DFT results

Within PET-OMat-S (machine-learned potential), AlInN2 [#26] (+2.4% (001) biaxial strain) is found to have a strain-induced change in total energy of 14.33 meV atom⁻¹ and a mean in-plane stress (negative in compression) of 6.988 GPa.
CoSbO3 [#99] was studied in rev-vdW-DF2, where its magnetization M equals 0.00 μB per atom.
Within r²SCAN+rVV10, HfGeTi2O8 [Pmm2] (-1% biaxial strain in the (001) plane) is found to have a volume of 10.8 Å³ per atom.
LiIn2H6 [P321] was studied in PBEsol, where its volume equals 11.5 Å³ per atom.